- CdSb₂O₆ (space group P3̄1m, no. 162): r2SCAN, quasi-harmonic to first order r2SCAN Grüneisen parameter γ at room temperature 1.02, r2SCAN thermal pressure coefficient at room temperature 2.42 MPa/K